Computed values

Crystal  Space group  Theory  Result  experimental value
tetragonal Rh1 Zr2  I4/mcm  r2SCAN  magnetization M 0.0 μ_B/atom  -
orthorhombic Cu1 Na2 P1  Cmcm  r2SCAN  static dielectric constant ε0 14  -
tetragonal scheelite bismuth vanadium tetraoxide  -  DD-r2SCANH with spin-orbit coupling  calculated E_gap 3.3 eV  -
NaCrTe2  P-3m1  r2SCAN  effective mass of electrons 0.91 mₑ  -
cubic SiO2 (silicon(IV) oxide)  Fd-3m  r2SCAN  effective mass of electrons 0.61 mₑ  SiO2 (amorphous): electron mass = 0.5 m_e (film, tunnelling effective mass, thermally grown thin oxide, Fowler-Nordheim tunnelling)
monoclinic I1 Li1 Na4 O6  C2/m  r2SCAN  calculated E_gap 3.0 eV  -
cubic Al1 Li1 Mg1 Rh1  F-43m  r2SCAN  mean atomic volume 14 Å³ per atom  -
tetragonal Ca1 Mg1 P4 Si2  I-4  r2SCAN+rVV10  E_f -0.6 eV/atom  -
La5Pt3Al2  I213  a learned potential, quasi-harmonic to first order, on a structure that the potential relaxed and DFT didn't  MLIP-predicted c-axis CTE at 300 K 10.1 ×10⁻⁶ K⁻¹  -
KYO2  P63/mmc  HSE06  calculated E_gap 5.7 eV  -
rhombohedral C3 Hf4 Mg1  R-3m  r2SCAN  mean atomic volume 15 Å³ per atom  -
triclinic Zn2(HPO3)2·5H2O  P-1  HSE06  calculated E_gap 7.1 eV  -